Simulation summary

* Hf$_{3}$NbC$_{2}$N$_{2}$ (space group Pmm2): BEEF-vdW theoretical band gap E$_{g}$ 0.00 eV
* Ti$_{4}$IrPt$_{3}$Ge$_{4}$ (space group P$\bar{4}$3m): DFT (PBEsol) volume per atom 17.2 Å^3/atom